[rev-vdW-DF2//r2SCAN+rVV10] atomic N adsorbed on fluorinated anatase TiO2(001), with 4.7 terminal F per nm², coverage 0.78 per nm² (remark: not checked against measurements; the real surface's reconstruction is left out; a bond of the surface opens): E_ads (negative for stable adsorption) = -2.16 eV, energy of adsorption from half an isolated N2 molecule = 3.00 eV
[RPBE//rev-vdW-DF2] CH4 adsorbed on Si-terminated PtSi(011) (axes b < a < c) precovered with 3.8 CH3 per nm², 1.58 nm² cell (remark: the same calculation in rev-vdW-DF2 missed its lab check on clean surfaces): adsorption energy (negative values indicate binding) = 0.09 eV, change in adsorption energy relative to the clean surface (positive = weaker binding) = 0.02 eV
[rev-vdW-DF2] SiHCl3 adsorbed on Co/Si-terminated CoSi(100) precovered with 2.6 acac per nm², 1.56 nm² cell, acac: acetylacetonate (remark: this method missed its lab check on clean surfaces): adsorption energy (negative values indicate binding) = -0.53 eV
[rev-vdW-DF2//r2SCAN+rVV10] acetylacetone (enol) adsorbed on GaAs(100)-(2×2), ending in As dimers with one H each, coverage 0.78 per nm², intact (remark: not checked against measurements): E_ads (negative for stable adsorption) = -0.53 eV